Calculated properties

the (110) ordered In0.5Ga0.5Sb surface [Pmc2_1] (thickness t = 3.9 Å) was studied in HSE, where its electron affinity χ equals 3.5 eV.